Simulation summary

Calculations on the HF<sub>2</sub>⁻-induced splitting of the Si–N bond of the water-solvated silicon nitride cluster Si(NH<sub>2</sub>)<sub>3</sub>-NHSiF<sub>3</sub> (3 additional explicit H₂O, etchant at 1 mol L⁻¹, associative reaction path) with ωB97M-V/SMD//B3LYP-D4 (remark: this method missed its lab check; probably overstates the barrier, as another protonated group would leave first; ωB97M-V's Si-N barriers are far below those from measured etch rates) yield a gas-phase electronic part of the Gibbs energy barrier at 25 °C of 56.1 kJ/mol, a continuum solvation part of the Gibbs energy barrier at 25 °C of 42.9 kJ/mol, a zero-point part of the Gibbs energy barrier at 25 °C of -21.2 kJ/mol, a thermal enthalpy part of the Gibbs energy barrier at 25 °C of -1.8 kJ/mol and an entropic (-TΔS) part of the Gibbs energy barrier at 25 °C of 2.2 kJ/mol. With DD-PBE0 on HSE06 geometries, we obtain for Si on the Zr site (SiZr) in monoclinic ZrO<sub>2</sub> (P2<sub>1</sub>/c, monoclinic) (charge +1, spin 1/2, about C1 symmetry, nucleus: Zr with 7 O at 2.03 to 2.29 Å, 2.12 Å from the atom with the most spin) (remark: the isotropic part is numerically unsure by about 3 MHz; the isotropic part lacks core polarization) an isotropic ⁹¹Zr hyperfine coupling a of 9.97 MHz. With r²SCAN+rVV10, we obtain for the reaction Si-H* + Zr(NMe2)4 → Si-Zr(NMe2)3* + HNMe2 (ligand exchange on a hydrogen-ended surface) on Si(100)-(2×1), with one H on each dimer atom (1.18 nm² cell) a H-N distance at the transition state (a bond that the reaction forms) of 1.33 Å, a Zr-Si distance at the transition state (a bond that the reaction forms) of 4.46 Å, a Si-H distance at the transition state (a bond that the reaction breaks) of 1.81 Å, a Zr-N distance at the transition state (a bond that the reaction breaks) of 2.18 Å and a lower bound on the transition state's imaginary frequency of 928 cm-1. Calculations on the second transition state of Si-N bond rupture in the wet etching of SiCN by aqueous OH⁻ (cluster model Si(OH)<sub>3</sub>-NHCH<sub>3</sub>) (3 further explicit waters, etchant at 1 mol/L, associative path; at this point: H transfer) with ωB97M-V/SMD//B3LYP-D4 yield a Si-N Wiberg bond order (bond to the leaving group) of 0.54, an intrinsic atomic orbital charge on the central Si of 1.83 e and an intrinsic atomic orbital charge on the leaving N of -0.75 e. With optB88-vdW on rev-vdW-DF2 geometries, we obtain for an ordered monolayer of the alkyne C6H10 (R-C≡CH → RCC* + ½ H2, R = butyl) on bare Mo(110) (4.77 molecules per nm², 1 per cell) (remark: this kind of calculation missed its lab check; such changes were mostly too negative; noisy by about 0.05 eV) a change in work function on coating of -0.85 eV. With scalar-relativistic r²SCAN, we obtain for a free pair of neutral copper and xenon atoms (lowest-lying state found, rV(r)/(Z_1Z_2) in atomic units) (remark: not checked against measurements) a screening function (0.3 Å apart) of 0.126, a screening function (0.35 Å apart) of 0.0988, a screening function (0.4 Å apart) of 0.0794, a screening function (0.45 Å apart) of 0.0632, a screening function (0.5 Å apart) of 0.0502 and a screening function (0.6 Å apart) of 0.0330. With ωB97M-V//ωB97X-D3(BJ), we obtain for the gas-phase dissociation ZnEt2(NHMe2)⁺ → ZnEt(NHMe2) + C2H5⁺ (remark: not checked against measurements) a dissociation energy at 0 K of 3.86 eV. Calculations on the aqueous cleavage of the In-N bond of [In(OH)3-NH2]⁻ (a cluster model of InN in an alkali) by water (neat H₂O, hydrolytic route, 3 added explicit H₂O) with ωB97M-V/SMD//B3LYP-D4 (remark: this method missed its lab check; the metal has fewer neighbors than in many solids, so may react far more easily than its film; the metal may hold too few waters; ωB97M-V's barriers on metals are below measured ones) yield a Gibbs energy barrier at 25 °C (largest rise from the reactants or any minimum reached first) of 28.7 kJ/mol and a log10 of the Eyring rate per bond in s⁻¹ (25 °C, in pure water) of 7.8. Calculations on near-interface Ge dangling bond (back bonds: 2 Ge, 1 O) in Al<sub>2</sub>O<sub>3</sub> on Ge(001) (interface 2 (lower Ge(001) face in contact with Al<sub>2</sub>O<sub>3</sub>), 0.2 Å into the Ge) with HSE06 (remark: one site in one model; shallow levels aren't counted) yield a stable charge with the Fermi level at the VBM of Ge of 1 e and a stable charge with the Fermi level at the CBM of Ge of -1 e. Calculations on N on O's site next to N on O's site in InGaZnO4 (P2/m) (Ga and Zn ordered in rows, charge +3, C1 symmetry) with r²SCAN (remark: further local modes may be missing) yield a bond length N-N (at the defect) of 1.175 Å and a net spin moment of 1 μB. With CCSD(T)-corrected RPA+rSE//r²SCAN+rVV10, we obtain for amorphous Si<sub>3</sub>N<sub>4</sub> with 4.3 F and 4.3 NH per nm², with adsorbed HCl (molecular adsorption, coverage 0.86 nm⁻²) (remark: not checked against measurements; one small patch, and a learned potential made the glass; the surface is metastable, as it has a lower form) an adsorption energy (negative if bound) of -0.35 eV. Calculations on a free-standing HfO<sub>2</sub> slab (parent phase: monoclinic P21/c, orientation: (-101), cation layers: 8) (1 × (2 N replacing 3 O) per surface in a 35 Å² cell) with LDA on r²SCAN+rVV10 geometries (remark: not checked against measurements) yield a surface energy (mean of both faces, relative to the crystal and free NH3 and H2O at 0 K) of 3.77 J/m2, an energy relative to the bulk monoclinic (P21/c) phase and free NH3 and H2O at 0 K of 1020.2 meV per cation, an energy change from the bare film (per 3 O replaced by 2 N, taking up NH3 and giving off H2O, negative if favorable) of 4.451 eV and a magnitude of the difference between its faces' vacuum levels of 0.00 eV. Calculations on an O atom (bonded to 4 In; 2.58 Å from the defect) at interstitial H (charge -1; as a hydroxyl; nearest metals In at 2.5 Å, In at 2.7 Å, In at 2.7 Å, In at 2.7 Å and In at 2.8 Å) in indium gallium oxide (amorphous, 3 In per 1 Ga) with HSE06 on r²SCAN geometries (remark: such values missed their lab check; a learned potential made the glass; it may ionize in a larger cell; metals trap two of the electrons, and in HSE06 such forms are almost never as stable as charge +1) yield a quadrupole coupling C_Q of ¹⁷O of 3.34 MHz. Calculations on the gas-phase reaction RuCl3 → RuCl2 + Cl with r²SCAN-D4//PBE0-D3(BJ) (remark: not checked against measurements; spin-orbit coupling is treated only roughly) yield a reaction enthalpy at 298 K of 276.1 kJ/mol. Calculations on tricarbonyl(1,3-cyclohexadiene)ruthenium adsorbed on amorphous Ta<sub>2</sub>O<sub>5</sub> with 4.7×10¹⁴ OH/cm² (1.27 nm² surface unit cell) with transition-state theory on optB88-vdW//r²SCAN+rVV10 (remark: not checked against measurements; one patch of a glass that a learned potential made; the slab has a lower form) yield a Arrhenius activation energy of molecular desorption (250 °C) of 1.14 eV, a log10 of the rate constant of molecular desorption in s⁻¹ (150 °C) of 4.7, a log10 of the rate constant of molecular desorption in s⁻¹ (250 °C) of 7.3, a log10 of the rate constant of molecular desorption in s⁻¹ (350 °C) of 9.1 and a log10 of the rate constant of molecular desorption in s⁻¹ (450 °C) of 10.3. Calculations on one CH4 molecule in a-SiCN:H with 39 at.% H (modeled as Si<sub>36</sub>N<sub>22</sub>C<sub>28</sub>H<sub>54</sub>) (at rest in the lowest-energy site of one cell, centered 2.33 Å from the nearest atom of the pristine glass, shortest H–H contact 2.15 Å) with r²SCAN+rVV10 (remark: the glass is a bond-switching model) yield a harmonic wavenumber of the guest with the glass held still (7th highest mode) of 1320 cm-1, a harmonic wavenumber of the guest with the glass held still (8th highest mode) of 1320 cm-1, a harmonic wavenumber of the guest with the glass held still (9th highest mode) of 1310 cm-1, a harmonic wavenumber of the guest with the glass held still (10th highest mode) of 330 cm-1, a harmonic wavenumber of the guest with the glass held still (11th highest mode) of 260 cm-1 and a harmonic wavenumber of the guest with the glass held still (12th highest mode) of 230 cm-1.